Computed values

| formula | symmetry | system | functional | c-axis Drude plasma frequency [eV] | direction-averaged ρλ [10⁻¹⁶ Ω m²] | in-plane ρλ product [10⁻¹⁶ Ω m²] | ρ × λ parallel to the c axis [10⁻¹⁶ Ω m²] |
|---|---|---|---|---|---|---|---|
| AgCu2Co | P-6m2 | on the lattice of AgCu2Al | GGA-PBEsol | 6.306 | 8.682 | 8.554 | 8.949 |
| CoNi2Pd | P3m1 | - | GGA-PBEsol | 5.323 | 6.191 | 5.466 | 8.421 |